{"formula": "Mg3ZnBi2Sb2N8", "sg": "P1, #1", "xc": "LDA", "remark": "doubtful: it includes the strain energy of another functional's geometry", "energy of mixing ΔE_mix (reference states: Mg2BiSbN4 and Zn2BiSbN4, both in space group Pmn21) [meV per atom]": 2.262}
{"formula": "MgZn3Bi2Sb2N8", "sg": "P1, #1", "xc": "LDA", "remark": "doubtful: it includes the strain energy of another functional's geometry", "energy of mixing ΔE_mix (reference states: Mg2BiSbN4 and Zn2BiSbN4, both in space group Pmn21) [meV per atom]": 2.306}